Computed values

CoCu3F8 in P1, no. 1
functional: r²SCAN+U and HSE06
static dielectric constant ε0: 6

IrCoCa3O6 in C2/c, no. 15
functional: r²SCAN+U and HSE06
static dielectric constant ε0: 14

IrSrF6 in R-3, no. 148
functional: r²SCAN and HSE06
static dielectric constant ε0: 5

Ga2GeS in I-42d, no. 122
functional: r2SCAN
static dielectric constant ε0: 15

InVSe3 in P21/m
functional: r²SCAN and PBEsol+U
static dielectric constant ε0: 17

CdCuAgSiSe4 in I-4, no. 82
functional: r2SCAN
static dielectric constant ε0: 11

Au2BaP4 in Fddd, no. 70
functional: r2SCAN
static dielectric constant ε0: 20

Cu2MnSiSe4 in Pmn21
functional: r²SCAN and HSE06
static dielectric constant ε0: 9

LiSr3RuO6 in R-3c
functional: r²SCAN and HSE06
static dielectric constant ε0: 16

Sr2FeRuO6 in C2/m
functional: r²SCAN+U and HSE06
static dielectric constant ε0: 35

Cu3TeS3Cl in R3m, no. 160
functional: r2SCAN
static dielectric constant ε0: 12

ZnMg5N4 in Pmmn, no. 59
functional: r2SCAN
static dielectric constant ε0: 14